Sc-Al compound ScAl (space group No. 221), dissolved Bi, rich limits from the elemental reference phases or the onset of spontaneous vacancy formation, neglecting secondary compound phases
functional: PBEsol on r²SCAN geometries
remark: the same calculation in r2SCAN missed its lab check; may not be converged with the cell's size; this route is in doubt
equilibrium E$_a$ for Sc-vacancy-assisted diffusion from the ground-state site, Sc-rich: 4.44 eV
equilibrium activation energy Q for diffusion via Sc vacancies in the Al-rich limit, measured from its lowest-energy site: 1.64 eV

amorphous Ga$_2$O$_3$, O atom (bonded to 3 Ga; 2.99 Å from the defect) at interstitial H (charge -1; as a hydroxyl; nearest metals Ga at 2.4 Å, Ga at 2.6 Å, Ga at 2.6 Å, Ga at 2.7 Å and Ga at 2.8 Å)
functional: LAK on r²SCAN geometries
remark: such values missed their lab check; a learned potential made the glass; metals trap two of the electrons; includes a lasting rearrangement of the glass
NQCC C_Q for ¹⁷O: 5.43 MHz